crystal & symmetry & case & method & remark & result \\
\hline
Mg4Ga2SiB2 & P-6m2 & - & r2SCAN, for the best-conducting or the mean polarisation & - & energy ħω_pl of the lowest plasma resonance (highest-conductivity or mean polarisation) 15.10 eV \\
SnS & R3m & (11-20) surface & r2SCAN+rVV10 & perhaps lowered by a distortion & E$_{surf}$ 0.3 J/m2 \\